Computed values

With GGA-PBEsol, we obtain for Ga4As3Bi (space group No. 25) (at 8 GPa) a lattice constant a of 3.971 Å, a lattice constant b of 7.963 Å, a lattice constant c of 5.628 Å, a density of 6.649 g/cm³, a mean distance to the nearest neighbour of 2.405 Å and a shortest distance from As to its first shell of neighbours of 2.365 Å.